Relaxed structures from a DFT study of As on In's site near the interface of HfO2 on In-terminated InAs(001)

They can include metastable forms and reference structures, such as a clean host or a free molecule. Learned potentials proposed many of the starting structures, and made any amorphous part.

A periodic cell (As41H2Hf42In47O95), relaxed in r2SCAN:
227
Lattice="12.2171 0 0 0 12.2171 0 -0.5656 0.4822 28.2393" pbc="T T T"
O 0.857 0.735 0.062
In 11.985 2.724 0.293
In 8.669 6.906 0.437
In 9.2 11.83 0.484
In 2.863 5.93 0.574
In 2.858 0.066 0.806
As 4.542 1.857 1.652
As 7.401 4.915 1.714
As 4.443 7.736 1.668
As 10.644 8.069 1.657
As 10.291 1.543 1.838
As 1.068 4.512 1.806
As 1.132 10.583 1.815
As 7.254 10.716 1.792
In 5.776 0.192 3.247
In 2.848 3.089 3.237
In 11.787 6.243 3.194
In 2.77 9.069 3.237
In 8.768 3.199 3.263
In 8.922 9.228 3.294
In 11.936 12.261 3.317
In 5.869 6.304 3.356
As 4.28 10.754 4.731
As 1.273 1.615 4.794
As 7.321 1.645 4.845
As 4.279 4.727 4.796
As 10.358 4.68 4.793
As 1.206 7.634 4.806
As 7.397 7.784 4.895
As 10.379 10.801 4.869
In 5.799 3.207 6.34
In 11.961 3.173 6.3
In 5.826 9.328 6.348
In 11.962 9.252 6.322
In 2.791 12.286 6.302
In 8.88 0.139 6.378
In 2.766 6.203 6.376
In 8.888 6.209 6.38
As 4.266 1.655 7.861
As 10.457 1.652 7.87
As 1.215 4.713 7.918
As 7.324 4.723 7.901
As 10.439 7.739 7.888
As 4.311 7.768 7.874
As 1.299 10.758 7.865
As 7.381 10.804 7.928
In 8.938 3.224 9.347
In 2.769 3.197 9.423
In 5.821 6.276 9.44
In 2.825 9.271 9.449
In 11.973 12.285 9.361
In 5.81 12.359 9.377
In 11.956 6.284 9.485
In 8.931 9.239 9.454
As 7.397 1.692 10.812
As 1.219 1.641 10.904
As 4.248 4.8 10.982
As 10.363 4.777 10.971
As 7.361 7.756 11.03
As 10.585 10.684 10.96
As 4.375 10.791 10.967
As 1.284 7.811 11.051
In 8.911 12.256 12.187
In 5.945 3.302 12.315
In 11.887 3.182 12.394
In 2.79 12.345 12.378
In 2.758 6.316 12.64
In 8.878 6.269 12.616
In 5.921 9.337 12.605
In -0.064 9.35 12.759
As 4.448 1.683 13.686
As 10.19 1.674 13.756
As 1.208 4.588 14.033
As 7.682 10.808 13.951
As 7.295 4.685 14.149
As 10.531 7.667 14.186
As 4.265 7.943 14.193
As 1.486 11.052 14.25
In 5.975 12.389 15.136
In 11.811 0.436 15.331
In 3.076 3.203 15.264
In 8.515 2.743 15.525
In 11.508 5.568 15.538
In 5.561 6.098 15.532
In 9.384 9.475 15.713
In 3.23 9.726 15.966
O 3.887 4.926 16.15
O 11.053 10.811 16.073
O 10.069 4.155 16.158
O 5.139 10.839 16.248
O 6.67 1.719 16.478
O 2.743 1.755 16.655
O -0.151 2.008 16.814
H 8.225 9.356 16.986
O 9.409 1.731 17.233
O 1.584 9.263 17.344
O 10.914 8.367 17.6
O 11.795 5.385 17.724
O 5.629 6.344 17.698
O 8.445 6.558 17.689
O 4.149 9.071 17.842
Hf -0.258 10.12 17.754
Hf 10.711 3.25 17.855
Hf 1.456 1.716 18.049
Hf 3.898 5.301 18.166
Hf 5.694 10.393 18.19
Hf 5.843 1.849 18.314
O 0.806 11.955 18.285
O 4.707 3.391 18.365
Hf 10.253 6.74 18.525
O 4.919 12.315 18.53
O 7.547 11.425 18.56
O 2.291 3.933 18.654
O 2.297 6.55 18.728
O 10.139 10.931 18.662
Hf 9.091 0.525 18.841
Hf 7.09 6.838 19.03
O 6.926 8.912 19.013
Hf 2.603 8.677 19.113
O 0.114 3.11 19.223
O 9.756 4.614 19.192
O 7.553 2.05 19.324
Hf 0.781 5.198 19.484
O 2.571 1.25 19.707
O 10.043 2.148 19.692
O 0.472 9.645 19.698
Hf 8.654 9.983 19.742
O 2.923 10.587 19.8
O 9.051 7.817 19.884
O 11.769 6.893 20.005
O 7.247 5.098 20.114
O 4.361 5.106 20.173
O 4.369 7.878 20.193
Hf 3.42 3.239 20.345
O 5.358 10.479 20.256
Hf 8.485 3.52 20.366
Hf 1.255 11.551 20.381
O 4.997 1.928 20.487
Hf 4.25 12.145 20.492
O 11.742 12.554 20.575
O 8.993 11.883 20.803
Hf 11.58 2.415 21.123
O 2.133 5.01 21.084
O 1.851 7.883 21.152
Hf -0.039 8.451 21.292
O 10.249 9.574 21.28
O -0.262 4.555 21.416
Hf 3.481 6.563 21.529
O 6.903 7.337 21.464
Hf 5.621 8.939 21.499
O 7.698 9.786 21.701
O 1.329 2.578 21.799
O 2.663 12.196 21.863
O 5.843 12.391 21.896
O 6.974 3.323 22.048
O 9.76 3.259 22.03
Hf 8.893 7.984 22.029
O 8.887 5.87 22.081
Hf 10.61 11.556 22.087
O 0.444 10.504 22.183
Hf 6.909 5.342 22.32
O 3.757 2.999 22.388
Hf 5.525 1.991 22.64
O 5.05 5.775 22.647
O 11.289 1.199 22.734
O 10.869 7.445 22.652
O 4.133 8.239 22.714
Hf 10.607 5.165 22.814
Hf 1.459 4.499 22.965
Hf 7.199 11.448 23.111
O 5.637 10.16 23.237
Hf 2.354 1.47 23.251
O 2.801 5.865 23.488
O 9.094 12.316 23.465
O 0.148 5.738 23.861
Hf 9.915 2.011 23.983
O 8.661 8.082 23.987
O 10.893 10.697 24.043
O 4.098 1.026 24.103
O 6.741 1.109 24.087
O 11.212 3.57 24.116
Hf 0.777 10.612 24.322
O 1.876 3.151 24.393
O 6.88 5.311 24.378
O 1.109 12.632 24.427
Hf 4.346 9.214 24.541
O 0.38 8.615 24.578
O 9.88 5.744 24.683
Hf 4.744 6.006 24.658
O 2.754 10.472 24.734
Hf 10.613 7.849 24.833
O 8.469 3.044 24.895
O 5.928 7.848 24.89
O 7.791 10.583 24.921
O 3.466 7.53 25.353
O 10.696 0.998 25.536
O 4.259 4.235 25.46
Hf 9.621 11.276 25.57
Hf 1.472 7.249 25.714
Hf 7.533 8.635 25.73
Hf 11.619 4.832 25.75
Hf 8.327 4.902 25.894
Hf 7.05 1.837 25.969
O 9.734 9.234 26.016
Hf 3.951 12.198 26.025
O 1.456 5.284 26.119
O 5.086 10.406 26.061
O 11.6 6.842 26.228
Hf 0.378 1.072 26.336
Hf 2.582 3.599 26.325
O 0.221 11.13 26.385
O 2.48 1.481 26.556
O 0.293 3.147 26.623
O 8.225 6.811 26.595
O 8.288 0.487 26.66
O 5.362 1.15 26.655
H 5.425 6.147 26.765
O 6.984 3.671 26.922
O 10.071 4.351 26.982
O 1.67 7.865 27.481
O 6.936 8.883 27.65
O 10.222 11.246 27.694
In 5.364 4.705 27.889
As 11.656 10.164 27.893
O 3.482 11.456 27.855
O 3.257 4.623 27.983
In 5.118 9.991 28.216

A periodic cell (As41H2Hf42In47O95, charge +1, net moment 1 μB), relaxed in r2SCAN:
227
Lattice="12.2171 0 0 0 12.2171 0 -0.5656 0.4822 28.2393" pbc="T T T"
O 0.847 0.735 0.063
In 11.972 2.728 0.284
In 8.663 6.907 0.432
In 9.207 11.828 0.472
In 2.858 5.925 0.564
In 2.865 0.083 0.774
As 4.548 1.857 1.655
As 7.385 4.914 1.702
As 4.44 7.735 1.657
As 10.639 8.067 1.658
As 10.286 1.544 1.837
As 1.065 4.509 1.806
As 1.139 10.601 1.797
As 7.256 10.717 1.784
In 2.841 3.08 3.236
In 8.757 3.206 3.248
In 11.78 6.242 3.195
In 2.774 9.079 3.22
In 5.781 0.184 3.256
In 5.862 6.304 3.346
In 8.918 9.225 3.295
In 11.932 12.259 3.307
As 4.278 10.753 4.73
As 1.266 1.611 4.792
As 7.321 1.649 4.841
As 4.274 4.726 4.787
As 10.35 4.677 4.787
As 1.21 7.64 4.79
As 7.389 7.782 4.888
As 10.377 10.8 4.864
In 5.797 3.213 6.345
In 11.952 3.171 6.301
In 11.965 9.252 6.321
In 2.79 12.287 6.309
In 8.876 0.138 6.382
In 2.766 6.207 6.376
In 8.888 6.211 6.383
In 5.826 9.326 6.357
As 4.265 1.66 7.857
As 10.451 1.651 7.869
As 1.21 4.717 7.907
As 7.322 4.729 7.898
As 10.44 7.741 7.882
As 4.306 7.768 7.872
As 1.297 10.759 7.864
As 7.38 10.804 7.928
In 2.769 3.205 9.429
In 8.936 3.225 9.356
In 11.969 12.285 9.371
In 5.805 12.362 9.387
In 5.821 6.28 9.452
In 11.955 6.285 9.493
In 8.934 9.239 9.465
In 2.822 9.274 9.46
As 7.394 1.693 10.814
As 1.219 1.645 10.9
As 4.243 4.807 10.982
As 10.36 4.78 10.97
As 7.36 7.761 11.031
As 10.583 10.686 10.964
As 4.374 10.792 10.968
As 1.279 7.814 11.052
In 8.895 12.247 12.207
In 5.943 3.307 12.323
In 11.888 3.183 12.4
In 2.788 12.348 12.387
In 8.874 6.269 12.625
In 5.928 9.35 12.62
In 2.756 6.322 12.653
In -0.065 9.356 12.773
As 4.454 1.681 13.685
As 10.188 1.676 13.752
As 1.214 4.584 14.031
As 7.697 10.788 13.975
As 7.296 4.686 14.149
As 10.538 7.658 14.183
As 4.266 7.949 14.191
As 1.483 11.056 14.253
In 5.986 12.385 15.137
In 11.802 0.443 15.341
In 3.087 3.203 15.269
In 8.516 2.74 15.532
In 11.514 5.559 15.539
In 5.565 6.105 15.534
In 9.427 9.42 15.784
In 3.234 9.73 15.973
O 3.891 4.932 16.143
O 11.064 10.811 16.076
O 10.068 4.153 16.157
O 5.138 10.842 16.247
O 6.677 1.722 16.472
O 2.749 1.755 16.654
O -0.144 2.015 16.811
H 8.185 9.367 16.978
O 9.419 1.726 17.231
O 1.587 9.265 17.344
O 10.893 8.381 17.577
O 11.798 5.389 17.72
O 5.633 6.348 17.694
O 8.447 6.567 17.684
O 4.153 9.073 17.842
Hf -0.244 10.134 17.761
Hf 10.714 3.253 17.858
Hf 1.462 1.724 18.049
Hf 3.901 5.305 18.163
Hf 5.7 10.396 18.191
Hf 5.848 1.854 18.313
O 0.808 11.959 18.281
O 4.71 3.394 18.357
Hf 10.254 6.743 18.521
O 4.924 12.319 18.527
O 2.294 3.935 18.65
O 7.551 11.428 18.562
O 2.3 6.552 18.727
O 10.141 10.931 18.663
Hf 9.095 0.527 18.844
Hf 7.093 6.841 19.03
O 6.928 8.914 19.021
Hf 2.609 8.679 19.115
O 0.118 3.115 19.222
O 9.76 4.622 19.188
O 7.559 2.056 19.319
Hf 0.786 5.202 19.483
O 2.572 1.252 19.708
O 10.047 2.154 19.691
O 0.475 9.649 19.699
Hf 8.656 9.986 19.747
O 2.925 10.592 19.798
O 9.057 7.819 19.883
O 11.774 6.902 19.995
O 7.252 5.102 20.112
O 4.366 5.109 20.167
O 4.372 7.88 20.19
Hf 3.427 3.244 20.341
O 5.361 10.483 20.254
Hf 8.49 3.525 20.365
Hf 1.261 11.557 20.384
O 5.003 1.934 20.481
Hf 4.255 12.149 20.489
O 11.744 12.556 20.572
O 8.994 11.887 20.807
Hf 11.584 2.418 21.123
O 2.139 5.01 21.083
O 1.856 7.884 21.152
Hf -0.035 8.452 21.29
O 10.254 9.577 21.283
O -0.256 4.562 21.414
Hf 3.487 6.564 21.526
O 6.908 7.337 21.465
Hf 5.627 8.941 21.495
O 7.702 9.787 21.702
O 1.33 2.581 21.803
O 2.669 12.199 21.864
O 5.847 12.397 21.892
O 6.982 3.326 22.045
O 9.767 3.261 22.03
Hf 8.899 7.984 22.029
O 8.894 5.87 22.079
Hf 10.614 11.559 22.087
O 0.453 10.508 22.182
Hf 6.916 5.345 22.319
O 3.76 2.999 22.385
Hf 5.532 1.997 22.636
O 5.053 5.766 22.642
O 11.295 1.2 22.734
O 10.876 7.446 22.651
O 4.145 8.233 22.714
Hf 10.615 5.168 22.814
Hf 1.466 4.5 22.964
Hf 7.202 11.452 23.103
O 5.638 10.167 23.228
Hf 2.359 1.473 23.25
O 2.807 5.867 23.49
O 9.099 12.317 23.47
O 0.158 5.741 23.866
Hf 9.92 2.017 23.979
O 8.667 8.081 23.987
O 10.904 10.704 24.045
O 4.102 1.032 24.106
O 6.745 1.114 24.083
O 11.22 3.573 24.118
Hf 0.787 10.615 24.309
O 1.116 0.42 24.434
O 1.888 3.155 24.398
O 6.884 5.318 24.378
Hf 4.351 9.22 24.534
Hf 4.746 6.017 24.648
O 0.386 8.622 24.578
O 9.888 5.748 24.685
O 2.761 10.48 24.728
Hf 10.62 7.853 24.832
O 8.474 3.048 24.894
O 5.933 7.853 24.885
O 7.79 10.584 24.914
O 3.47 7.539 25.35
O 10.698 1.002 25.535
O 4.269 4.252 25.481
Hf 9.617 11.281 25.557
Hf 1.478 7.254 25.71
Hf 7.538 8.637 25.725
Hf 11.628 4.838 25.75
Hf 8.333 4.906 25.887
Hf 7.052 1.843 25.964
O 9.738 9.241 26.012
Hf 3.959 12.202 26.017
O 1.464 5.29 26.13
O 5.092 10.414 26.054
O 11.606 6.848 26.228
Hf 0.376 1.08 26.331
Hf 2.585 3.601 26.328
O 0.24 11.133 26.395
O 2.482 1.482 26.574
O 0.301 3.151 26.626
O 8.227 6.814 26.596
O 8.288 0.49 26.656
O 5.364 1.159 26.654
H 5.425 6.19 26.769
O 6.989 3.68 26.917
O 10.079 4.351 26.984
O 1.675 7.869 27.479
O 6.938 8.889 27.648
O 10.231 11.253 27.683
In 5.362 4.726 27.848
As -0.546 10.177 27.863
O 3.492 11.455 27.853
O 3.26 4.609 28.002
In 5.118 9.992 28.203

A periodic cell (As41H2Hf42In47O95, charge +2), relaxed in r2SCAN:
227
Lattice="12.2171 0 0 0 12.2171 0 -0.5656 0.4822 28.2393" pbc="T T T"
O 0.84 0.723 0.068
In 11.959 2.724 0.278
In 8.657 6.903 0.428
In 9.209 11.824 0.463
In 2.849 5.914 0.551
In 2.874 0.094 0.744
As 4.434 7.73 1.643
As 4.551 1.853 1.66
As 7.368 4.911 1.689
As 10.636 8.061 1.659
As 10.278 1.541 1.838
As 1.058 4.502 1.804
As 1.139 10.615 1.782
As 7.256 10.715 1.778
In 2.833 3.068 3.234
In 8.747 3.214 3.235
In 11.778 6.238 3.196
In 2.783 9.088 3.205
In 5.791 0.176 3.265
In 5.853 6.301 3.337
In 8.915 9.221 3.294
In 11.924 12.255 3.304
As 4.277 10.754 4.729
As 1.256 1.606 4.791
As 7.32 1.656 4.838
As 4.266 4.725 4.776
As 10.342 4.677 4.784
As 1.213 7.648 4.774
As 7.378 7.78 4.88
As 10.37 10.797 4.864
In 5.792 3.219 6.346
In 11.944 3.168 6.302
In 11.965 9.251 6.32
In 2.788 12.288 6.312
In 8.87 0.136 6.386
In 2.766 6.21 6.373
In 8.885 6.213 6.384
In 5.826 9.324 6.364
As 4.259 1.667 7.853
As 10.443 1.652 7.869
As 1.204 4.723 7.896
As 7.314 4.736 7.895
As 10.436 7.743 7.878
As 4.299 7.771 7.869
As 1.291 10.761 7.861
As 7.374 10.806 7.929
In 2.765 3.213 9.433
In 8.93 3.227 9.361
In 11.962 12.286 9.378
In 5.797 12.366 9.394
In 5.817 6.284 9.461
In 11.951 6.285 9.499
In 8.932 9.24 9.472
In 2.814 9.276 9.466
As 7.384 1.7 10.812
As 1.215 1.65 10.893
As 4.233 4.816 10.982
As 10.353 4.783 10.968
As 7.354 7.767 11.03
As 10.575 10.691 10.967
As 4.365 10.795 10.965
As 1.269 7.818 11.051
In 8.872 12.242 12.222
In 5.937 3.313 12.33
In 11.883 3.183 12.407
In 2.779 12.352 12.396
In 8.865 6.269 12.632
In 5.926 9.363 12.628
In 2.748 6.329 12.665
In -0.071 9.364 12.784
As 4.451 1.681 13.683
As 10.182 1.676 13.746
As 1.214 4.582 14.029
As 7.699 10.774 13.988
As 7.294 4.687 14.15
As 10.54 7.651 14.178
As 4.264 7.954 14.187
As 1.474 11.058 14.255
In 5.987 12.383 15.139
In 3.092 3.205 15.276
In 11.787 0.447 15.352
In 8.514 2.734 15.54
In 11.512 5.551 15.542
In 5.564 6.111 15.538
In 9.469 9.364 15.854
In 3.235 9.731 15.98
O 3.89 4.937 16.14
O 11.072 10.807 16.08
O 10.064 4.15 16.157
O 5.133 10.844 16.246
O 6.68 1.723 16.468
O 2.753 1.754 16.655
O -0.14 2.018 16.81
H 8.147 9.379 16.956
O 9.427 1.719 17.23
O 1.589 9.265 17.346
O 10.878 8.387 17.562
O 11.799 5.388 17.717
O 5.635 6.349 17.692
O 8.45 6.574 17.68
O 4.157 9.072 17.842
Hf -0.23 10.147 17.77
Hf 10.716 3.252 17.861
Hf 1.466 1.728 18.051
Hf 3.903 5.306 18.163
Hf 5.704 10.396 18.191
Hf 5.851 1.855 18.313
O 0.808 11.96 18.279
O 4.712 3.396 18.351
Hf 10.254 6.739 18.523
O 4.928 12.32 18.526
O 2.297 3.933 18.649
O 7.554 11.427 18.565
O 2.303 6.551 18.729
O 10.142 10.927 18.664
Hf 9.098 0.526 18.846
Hf 7.096 6.841 19.029
O 6.931 8.914 19.024
Hf 2.615 8.678 19.119
O 0.12 3.116 19.223
O 9.762 4.626 19.186
O 7.564 2.058 19.316
Hf 0.79 5.203 19.484
O 2.572 1.251 19.709
O 10.049 2.157 19.69
O 0.478 9.65 19.702
Hf 8.658 9.986 19.752
O 2.926 10.594 19.797
O 9.061 7.817 19.883
O 11.778 6.905 19.989
O 7.255 5.102 20.11
O 4.369 5.108 20.165
O 4.374 7.879 20.189
Hf 3.431 3.245 20.341
O 5.362 10.482 20.251
Hf 8.492 3.526 20.366
Hf 1.266 11.56 20.39
O 5.007 1.935 20.477
Hf 4.259 12.149 20.487
O 11.746 12.556 20.571
O 8.996 11.887 20.811
Hf 11.588 2.417 21.124
O 2.144 5.008 21.086
O 1.859 7.883 21.153
Hf -0.033 8.449 21.291
O 10.258 9.575 21.286
O -0.252 4.564 21.416
Hf 3.491 6.563 21.526
O 6.911 7.335 21.465
Hf 5.631 8.94 21.493
O 7.705 9.784 21.703
O 1.331 2.581 21.809
O 2.673 12.199 21.867
O 5.85 12.398 21.889
O 6.987 3.325 22.043
O 9.773 3.26 22.032
Hf 8.902 7.98 22.029
O 8.899 5.866 22.08
Hf 10.617 11.559 22.088
O 0.459 10.509 22.182
Hf 6.919 5.344 22.319
O 3.763 2.995 22.385
Hf 5.537 1.997 22.633
O 5.054 5.76 22.641
O 11.299 1.198 22.735
O 10.881 7.441 22.651
O 4.151 8.227 22.714
Hf 10.62 5.167 22.816
Hf 1.47 4.498 22.967
Hf 7.205 11.451 23.098
O 5.638 10.168 23.223
Hf 2.363 1.472 23.251
O 2.811 5.864 23.496
O 9.102 12.315 23.473
O 0.165 5.74 23.872
Hf 9.923 2.019 23.976
O 8.671 8.078 23.988
O 10.911 10.705 24.046
O 4.105 1.033 24.111
O 6.747 1.114 24.082
O 11.228 3.571 24.12
Hf 0.794 10.613 24.303
O 1.121 0.42 24.441
O 1.897 3.154 24.405
O 6.885 5.319 24.379
Hf 4.354 9.222 24.529
Hf 4.747 6.022 24.644
O 0.391 8.621 24.577
O 9.893 5.746 24.687
O 2.767 10.483 24.724
Hf 10.624 7.852 24.833
O 8.478 3.048 24.893
O 5.935 7.853 24.883
O 7.79 10.581 24.909
O 3.473 7.542 25.348
O 10.699 1.001 25.535
O 4.276 4.263 25.504
Hf 9.615 11.281 25.549
Hf 1.483 7.248 25.701
Hf 7.542 8.636 25.721
Hf 11.632 4.837 25.753
Hf 8.336 4.906 25.882
Hf 7.052 1.844 25.962
O 9.742 9.242 26.01
O 5.098 10.416 26.049
Hf 3.965 12.201 26.011
O 1.468 5.286 26.143
O 11.61 6.846 26.229
Hf 0.372 1.078 26.328
Hf 2.585 3.595 26.334
O 0.246 11.129 26.4
O 2.483 1.476 26.591
O 0.305 3.145 26.633
O 8.227 6.812 26.597
O 8.287 0.489 26.653
O 5.365 1.161 26.655
H 5.419 6.224 26.776
O 6.99 3.683 26.914
O 10.083 4.348 26.988
O 1.679 7.866 27.473
O 6.94 8.892 27.648
O 10.232 11.252 27.678
In 5.357 4.737 27.81
As -0.543 10.178 27.846
O 3.498 11.449 27.85
O 3.26 4.589 28.023
In 5.118 9.987 28.192

A periodic cell (As41H2Hf42In47O95), relaxed in r2SCAN:
227
Lattice="12.2171 0 0 0 12.2171 0 -0.5656 0.4822 28.2393" pbc="T T T"
In 11.929 2.68 0.227
As 11.894 9.379 0.217
In 8.559 6.881 0.384
In 2.856 5.907 0.59
In 9.113 11.844 0.577
In 2.74 0.013 0.755
As 4.427 1.798 1.651
As 7.331 4.899 1.693
As 4.397 7.753 1.686
As 1.035 4.475 1.772
As 10.486 7.988 1.797
As 7.145 10.731 1.817
As 10.276 1.559 1.868
As 1.052 10.573 1.971
In 2.796 3.077 3.244
In 5.688 0.205 3.279
In 8.738 3.222 3.255
In 11.871 6.177 3.255
In 5.827 6.304 3.349
In 2.765 9.079 3.311
In 11.883 0.088 3.407
In 8.795 9.337 3.376
As 1.242 1.642 4.849
As 7.285 1.66 4.834
As 4.243 4.721 4.793
As 10.321 4.694 4.803
As 4.251 10.763 4.794
As 1.197 7.636 4.857
As 7.352 7.77 4.913
As 10.332 10.823 4.927
In 5.773 3.216 6.344
In 11.923 3.195 6.336
In 2.756 12.3 6.347
In 8.82 0.17 6.41
In 2.756 6.183 6.408
In 8.866 6.222 6.404
In 5.802 9.327 6.387
In 11.925 9.253 6.355
As 4.25 1.669 7.877
As 10.422 1.664 7.888
As 1.189 4.72 7.947
As 7.3 4.728 7.908
As 10.412 7.743 7.914
As 4.288 7.764 7.896
As 1.266 10.761 7.888
As 7.354 10.811 7.955
In 2.754 3.205 9.442
In 8.913 3.238 9.368
In 11.943 12.296 9.38
In 5.786 12.372 9.399
In 5.809 6.282 9.459
In 11.941 6.298 9.512
In 2.806 9.276 9.468
In 8.913 9.253 9.479
As 7.38 1.699 10.827
As 1.205 1.646 10.909
As 4.235 4.807 10.992
As 10.349 4.785 10.983
As 7.346 7.766 11.041
As 10.568 10.694 10.976
As 4.361 10.795 10.976
As 1.271 7.821 11.068
In 8.885 12.255 12.207
In 5.931 3.312 12.327
In 11.881 3.191 12.402
In 2.784 12.357 12.382
In 8.869 6.281 12.624
In 5.922 9.359 12.622
In 2.753 6.325 12.652
In -0.066 9.374 12.774
As 4.445 1.686 13.692
As 10.186 1.681 13.748
As 1.217 4.587 14.034
As 7.695 10.794 13.98
As 7.284 4.704 14.146
As 10.541 7.667 14.173
As 4.263 7.952 14.19
As 1.491 11.066 14.251
In 5.985 12.391 15.133
In 11.811 0.449 15.323
In 3.088 3.213 15.275
In 8.519 2.774 15.508
In 11.528 5.585 15.532
In 5.563 6.118 15.541
In 9.436 9.424 15.776
In 3.236 9.73 15.965
O 11.091 10.796 16.034
O 10.085 4.176 16.137
O 3.895 4.939 16.153
O 5.127 10.851 16.243
O 6.668 1.735 16.46
O 2.767 1.766 16.667
O -0.132 2.013 16.802
H 8.198 9.34 16.967
O 9.424 1.761 17.184
O 1.599 9.256 17.329
O 10.909 8.373 17.564
O 11.809 5.395 17.714
O 5.639 6.358 17.697
O 8.45 6.569 17.676
Hf -0.231 10.134 17.736
Hf 10.729 3.265 17.835
O 4.159 9.069 17.834
Hf 1.468 1.714 18.052
Hf 3.909 5.315 18.174
Hf 5.693 10.403 18.186
Hf 5.843 1.854 18.298
O 0.829 11.95 18.263
O 4.72 3.405 18.374
Hf 10.259 6.744 18.514
O 7.548 11.432 18.488
O 4.921 12.322 18.529
O 10.142 10.92 18.575
O 2.308 3.949 18.66
O 2.311 6.564 18.73
Hf 9.094 0.526 18.774
Hf 7.105 6.855 19.029
O 6.934 8.925 18.994
Hf 2.615 8.689 19.113
O 0.13 3.123 19.203
O 9.761 4.624 19.17
O 7.562 2.053 19.286
Hf 0.795 5.211 19.481
O 2.591 1.266 19.706
O 10.052 2.152 19.653
O 0.491 9.65 19.679
Hf 8.668 9.994 19.702
O 2.939 10.603 19.789
O 9.049 7.808 19.873
O 11.774 6.909 19.988
O 7.258 5.105 20.109
O 4.377 5.124 20.177
O 4.377 7.904 20.2
Hf 3.442 3.247 20.346
Hf 8.492 3.517 20.335
O 5.38 10.493 20.259
Hf 1.264 11.546 20.387
O 11.77 0.369 20.53
O 5.022 1.931 20.489
Hf 4.271 12.157 20.498
O 9.03 11.874 20.671
Hf 11.598 2.421 21.098
O 2.147 5.03 21.082
O 1.851 7.897 21.147
O 10.254 9.581 21.215
Hf -0.042 8.471 21.284
O -0.253 4.571 21.393
Hf 3.486 6.586 21.526
O 6.907 7.358 21.453
Hf 5.635 8.965 21.517
O 7.715 9.815 21.701
O 1.356 2.604 21.777
O 2.678 12.197 21.857
O 5.848 12.39 21.936
O 6.995 3.324 22.046
O 9.769 3.273 21.989
Hf 8.894 8.017 22.019
Hf 10.581 11.581 22.03
O 8.88 5.894 22.089
O 0.414 10.523 22.155
Hf 6.913 5.351 22.299
O 3.794 3.002 22.39
O 5.061 5.813 22.645
O 10.863 7.464 22.635
O 11.324 1.208 22.712
Hf 5.554 1.993 22.656
O 4.121 8.266 22.717
Hf 10.613 5.185 22.788
Hf 1.463 4.518 22.954
Hf 2.373 1.485 23.226
Hf 7.211 11.46 23.203
O 9.04 12.44 23.216
O 5.659 10.143 23.277
O 2.815 5.868 23.485
O 0.145 5.753 23.845
Hf 9.872 2.019 23.895
O 8.654 8.103 23.987
O 10.766 10.687 23.959
O 4.101 1.034 24.121
O 11.198 3.585 24.076
O 6.734 1.095 24.15
Hf 0.686 10.634 24.328
O 1.14 0.437 24.389
O 1.893 3.167 24.38
O 6.872 5.313 24.369
Hf 4.298 9.234 24.543
Hf 4.738 6.034 24.649
O 0.352 8.618 24.576
O 9.872 5.748 24.67
Hf 10.606 7.849 24.833
O 2.682 10.453 24.768
O 8.458 3.034 24.894
O 5.911 7.87 24.906
O 7.913 10.635 24.967
O 3.446 7.539 25.36
O 10.629 1.061 25.496
O 4.258 4.272 25.51
Hf 11.612 4.824 25.722
Hf 1.447 7.269 25.736
Hf 7.535 8.688 25.7
Hf 9.828 11.239 25.759
Hf 8.317 4.905 25.861
Hf 7.103 1.81 26.019
Hf 3.951 12.239 26.027
O 1.445 5.29 26.106
O 9.755 9.177 26.082
O 5.073 10.436 26.051
O -0.131 11.207 26.129
O 11.591 6.829 26.225
Hf 0.328 1.032 26.255
Hf 2.547 3.595 26.321
O 2.454 1.476 26.562
O 0.283 3.14 26.601
O 8.19 6.816 26.577
O 8.357 0.474 26.744
O 5.385 1.151 26.688
H 5.423 6.219 26.78
O 6.99 3.671 26.923
O 10.065 4.341 26.968
O 1.652 7.842 27.515
O 6.91 8.91 27.639
In 5.329 4.712 27.786
O 3.432 11.444 27.843
O 3.233 4.604 28.001
O 10.084 11.08 27.964
O 0.219 1.155 28.235
In 5.064 9.984 28.191
